First-principles data

| Formula | Space group | Case | Functional | Remark | Result |
|---|---|---|---|---|---|
| Ni(Me-amd)2 adsorbed on Al-terminated Ni2Al3(10-11) | - | Me-amd: N,N'-dimethylacetamidinate | optB88-vdW//rev-vdW-DF2 | the same calculation in rev-vdW-DF2 missed its lab check; some starts fell apart, so it may be short-lived | ΔE_ads (negative for stable adsorption) -5.56 eV; formation energy relative to Ni(s), CH4(g), NH3(g) and H2(g) 4.65 eV |
| Mo3Si | Pm-3n | Cd diffusing interstitially | r²SCAN | - | Q_Bader(Cd), lowest-energy state -0.33 e; magnetic moment of Cd in the lowest-energy state 0 μ_B; ΔV_rel (ground state) 27.2 Å³; shortest Cd-Si distance in the lowest-energy state 2.52 angstrom; shortest Cd-Mo distance in the lowest-energy state 2.76 angstrom |
| amorphous mixed oxide of indium, gallium and zinc in the atomic proportions 10:1:1 | - | 12 O atoms (those within 4 Å of the defect) at interstitial H (charge -1; as H on metal; nearest metals Zn at 1.9 Å, Ga at 2.0 Å, In at 2.1 Å, In at 3.1 Å and In at 3.1 Å) | r²SCAN | not checked against measurements; a learned potential made the glass; usually not the lowest form at this charge; without the cell's charged background, about 0.2 eV higher per unit of positive charge | average initial-state O 1s core-level binding energy shift relative to the same atoms in the defect-free structure -0.10 eV |
| aqueous-phase reaction of two molecules of HF with the low-k SiCOH model cluster Si(CH3)(OH)2–OSi(OH)3 that breaks the Si–O bond | - | associative route in 1 M pre-associated etchant with 3 extra explicit solvent waters | ωB97M-V/SMD//B3LYP-D4 | this method missed its lab check; the change with temperature is unreliable | largest free energy barrier at 80 °C measured from the reactants or any preceding minimum 78.3 kJ mol⁻¹; log10 of the pseudo-first-order Eyring rate constant per bond in s⁻¹ at 80 °C and 1 mol/L preassociated etchant 1.3 |
| NbOFCl monolayer, NbOI2 structure type, alternately Cl- and F-bridged, dimerized across Cl | - | relaxed from a polar start | GGA-PBEsol | not checked against measurements; another form is lower than the polar one | lattice constant along the metal–oxygen chains 3.858 angstrom; lattice constant along the halogen-bridged axis 6.225 angstrom; separation of the two outermost atomic planes 3.85 angstrom; dimerization, long minus short halogen-bridged metal–metal distance 0.393 angstrom; 2D in-plane polarization Pin 140 pC/m; mean effective charge of a metal cation over its polar off-centre shift 10.2 e |
| bare monoclinic ZrO2(-111) | - | W atom (in F4W; bonded to 4 F, and to 2 O of the surface) of the adsorbed product of the step WF5* → WF4* + F* (earlier: WF6 dissociates at its bond to F), coverage 0.75 per nm² | PBEsol ΔSCF on r2SCAN+rVV10 geometries | its lab check passed, but had no case like this; its calibration, in a metal, may not carry over; the product may have lower forms; less sure, as electrons probably drifted into a level that the hole pulls down; less sure for a transition metal in a compound | EB(W 4f7/2) (adsorbate-free surface E_vac = 0, calibrated to one experimental line) 41.06 eV |
| H-terminated Si(110) (apart from the reaction site) | - | band of the Si-H stretch of SiH bonded to Ge and two Si (one mode per cell) beside the reacting site before the step SiH4(g) → SiH3* + H* (at two bonded surface atoms (bare Ge and bare Ge)), simulation cell of 1.3 nm² | r2SCAN+rVV10 | - | average bond length for the stretching mode 1.497 angstrom; Cartesian harmonic force constant k coupling the two atoms along their bond 15.6 eV/Å² |
| ordered Hf0.5Zr0.5O2 | Pc | Y atom occupying a Zr lattice site next to an O vacancy, polar orthorhombic phase, Hf and Zr in alternate (001) planes, charge +2, spin 1/2, on the O site with 1 Hf and 2 Zr at a mean 2.11 Å, about C1 symmetry, nucleus: O with 2 Hf at 2.11 to 2.14 Å, 1 O at 2.30 Å and 1 Y at 2.35 Å, with the most spin | DD-PBE0 on HSE06 geometries | - | isotropic hyperfine interaction with the oxygen-17 nucleus -51.9 MHz; ¹⁷O anisotropic HFCC A_aniso (A∥ = A_iso + 2A_aniso) -87.0 MHz; e²qQ/h for ¹⁷O -8.98 MHz; Voronoi spin population of the atom 0.551 electrons |
| an extra Al atom in amorphous HfAl2O5 | - | charge +3, mean over cells | r2SCAN+rVV10 on r2SCAN geometries | not checked against measurements; a learned potential made the glass; a saddle is unconfirmed; may be too low, as a lower state was found; a lower path may be missing; the glass settles at the lowest site, which raises the barrier | diffusion barrier for 10 Å of travel starting at the global-minimum site 3.92 eV |
| amorphous SiO2 on amorphous InGaZnO4 | - | Ga atom (bonded to 4 O at 1.81 to 1.97 Å; 2.7 Å from the defect's centre; 3.0 Å into the amorphous InGaZnO4 from the interface) at an O vacancy with added Cl (charge +1; 2.5 Å into the amorphous InGaZnO4 from the interface) in a stack | r2SCAN ΔSCF on HSE06 geometries | atoms' shifts narrowly missed their lab check; one small model of the interface; includes a wider rearrangement of the stack | Ga 2p BE shift vs. the same atom without the defect 0.51 eV |
| diffusive transport of magnesium in the bulk of rhodium | - | - | RPBE | the same calculation in r2SCAN missed its lab check | substitutional Mg energy relative to the most stable Mg site there 0.00 eV; energy of the Mg_Rh–v_Rh pair above the most favourable Mg configuration there 1.64 eV |
| Mo(PhEt) adsorbed on Mo(321) precovered with 13.2 O per nm² | - | 1.67 nm² cell, PhEt: ethylbenzene | rev-vdW-DF2 | this method missed its lab check on clean surfaces; the layer has a lower arrangement that the search missed | formation energy referenced to solid Mo and gas-phase CH4 and H2 5.53 eV |
| a 3-atom Fe cluster on monolayer h-BN | - | lowest form found, unreacted with the surface | rev-vdW-DF2 | the same calculation in r2SCAN+rVV10 missed its lab check | energy gain per atom on clustering of isolated adatoms (positive if clustering is favourable) 1.70 eV; E_(N−1) + E1 − EN (adsorbed clusters and isolated adatom) 2.60 eV; per-atom energy with the bulk metal as zero 3.03 eV; Eb/n relative to isolated gas-phase atoms (positive = bound) 2.00 eV |
| the reaction Ir(EtCp)(chd)* + H* → Ir(chd)* + EtCpH* on Ir(211) precovered with 5.5 H per nm² | - | 1.82 nm² cell, EtCpH: 1-ethylcyclopentadiene, chd: 1,3-cyclohexadiene | optB88-vdW//rev-vdW-DF2 | the same calculation in rev-vdW-DF2 missed its lab check on clean surfaces' barriers; the clean surface's cell may differ in width; the clean surface's value is doubtful | ΔEa,app (covered − clean), with gas-phase reference states 1.20 eV |
| interstitial nickel impurity in amorphous hydrogenated carbon (a-C:H, 36% H) | - | total charge +1, EF halfway between the band edges, sample mean over cells with the metal at each cell's lowest-energy site | r2SCAN+rVV10 on r2SCAN geometries | not checked against measurements; the glass is a bond-switching model | heat of solution relative to bulk Ni 2.04 eV; solution energy relative to a free Ni atom -2.81 eV |
| (110)Si/SiO2 structure | - | interstitial H (charge -1; 2.6 Å into the Si from the interface; nearest its centre are H at 0.0 Å, Si at 1.7 Å and Si at 2.4 Å) in a stack | PBEsol on HSE06 geometries | atoms' shifts narrowly missed their lab check; one small model of the interface | initial-state contribution to the defect-induced Si 2p binding-energy shift of an atom 1.7 Å from the defect's center -0.84 eV; initial-state contribution to the defect-induced Si 2p binding-energy shift of an atom 2.4 Å from the defect's center -0.43 eV; defect-induced initial-state Si 2p binding-energy shift for one atom 2.5 Å from the defect center (lower-valued of 2 site types at that distance) -0.54 eV; defect-induced ΔEB(Si 2p) (initial state, one atom 2.5 Å from the defect center, higher of 2 distinct values there) -0.37 eV; defect-induced initial-state Si 2p binding-energy shift averaged over 2 atoms 2.6 Å from the defect center (lower-valued of 2 site types at that distance) -0.55 eV; defect-induced ΔEB(Si 2p) (initial state, one atom 2.6 Å from the defect center, higher of 2 distinct values there) -0.40 eV |
| zinc-blende GaAs | F-43m | Zn on Ga's site next to a vacancy of As, charge -1, spin 1/2, about Cs symmetry | HSE | this charge is never the stable one | combined contribution of all arsenic atoms to the net spin magnetisation 0.34 electrons; combined contribution of all gallium atoms to the net spin magnetisation 0.66 electrons; combined contribution of all zinc atoms to the net spin magnetisation 0.01 electrons |
| 4H-SiC | - | Mg atom occupying a Si lattice site next to a P atom occupying a C lattice site, 4H polytype, charge 0, Cs but nearly C3v symmetry, local vibrational mode: the 3rd highest of 4, mostly of atoms other than the defect's Mg, in a phonon gap | r²SCAN | - | kinetic energy distribution (KED) fraction for one carbon atom 2.52 Å from the defect's magnesium 0.67; fraction of the mode's kinetic energy on a nearby Si atom 0.06; kinetic energy distribution (KED) fraction for one carbon atom 2.02 Å from the defect's magnesium 0.03 |
| reaction Ru(cymene)(tmm)* → Ru(CH2C(CH)CH2)(cymene)* + H* on Ru(0001) precovered with 7.5 CO per nm² | - | 1.59 nm² cell, cymene: p-cymene, tmm: trimethylenemethane | optB88-vdW//rev-vdW-DF2 | the same calculation in rev-vdW-DF2 missed its lab check on clean surfaces' barriers; a lower path may have been missed | activation barrier relative to the adsorbed reactant 0.40 eV |
| ordered Ga0.75Al0.25P | P-43m | Pb atom occupying a Ga lattice site, atomically ordered alloy, each species in equilibrium with its pure elemental phase | rev-vdW-DF2 with HSE06 band edges | not checked against measurements | midgap formation energy 2.22 eV; thermodynamically stable charge state at EF = E_VBM + Eg/2 1 e |
| forward reaction of the aqueous equilibrium SiF3(N(CH3)(SiH3)) + H2O ⇌ SiH3(NHCH3) + SiF3(OH) | - | un-ionized molecules at 1 M in pure water, without explicit solvation | r2SCAN-D4/SMD//B3LYP-D4 | checked against only a few measurements | free energy of reaction ΔGr (T = 25 °C) -38.9 kJ mol⁻¹ |
| wurtzite AlN | P6_3mc | Y atom occupying an Al lattice site next to a N vacancy, charge-state-specific ground-state geometry | HSE | the spin is unsure; not checked against measurements | Fermi level above EV at which the stable charge state changes between 0 and -1, for a hydrostatic volume change of -1.5% 4.404 eV; Fermi level above EV at which the stable charge state changes between 0 and -1, for a hydrostatic volume change of +1.5% 4.334 eV; defect level E(0/-1) − Ev, (001) biaxial strain of -2% 4.701 eV; defect level E(0/-1) − Ev, (001) biaxial strain of +2% 4.036 eV; (0/-1) charge transition level above the VBM at -1% strain under uniaxial stress along [100], most favorable defect orientation 4.470 eV; (0/-1) charge transition level above the VBM at +1% strain under uniaxial stress along [100], most favorable defect orientation 4.304 eV |
| clean rutile TiO2(110) | - | ordered monolayer of the carboxylic acid C7HF5O2 (R-COOH → RCOO* + H*, R = pentafluorophenyl, H* on a surface anion), packing density 2.09 molecules/nm², 2 per supercell | r2SCAN+rVV10 on rev-vdW-DF2 geometries | not checked against measurements; sensitive to the slab's thickness | ΔE_rxn per molecule (vs uncoated surface + gas, negative if favourable) -2.43 eV |
| monolayer GaSe-type AlSe on a polar monolayer of CuInP2Se6 | - | √3×√3 on 1×1 cells, rotated by 30°, the polar layer strained to fit, the polar layer's dipole towards GaSe-type AlSe, which lies on its side with the Cu | rev-vdW-DF2 with spin-orbit coupling | not checked against measurements | calculated Eg 0.90 eV |